Computed values

| formula | system | theory | remark | result |
|---|---|---|---|---|
| 180° domain wall on the (11-20) plane in wurtzite InN | the armchair inversion boundary, at -4% biaxial strain across the polar axis | r2SCAN+rVV10 | one structure has almost no gap | average length of the bonds formed by In within a ferroelectric domain 2.125 angstrom; average length of the bonds formed by In at the domain boundary 2.115 angstrom; In mean bond length (moving domain wall, transition state) 2.108 angstrom |
| brookite TiO2 with 4 In for Ti and 2 O vacancies in 8 formula units | lowest arrangement found, stress-free, space group P1 | r2SCAN+rVV10 | not checked against measurements; the brookite cell is probably only metastable; the brookite cell is partly reconstructed; the brookite cell's phonons weren't tested | average In–ligand bond length 2.155 angstrom; effective coordination number (ECoN) of In 5.6; average Ti–ligand bond length 1.879 angstrom; effective coordination number (ECoN) of Ti 4.5 |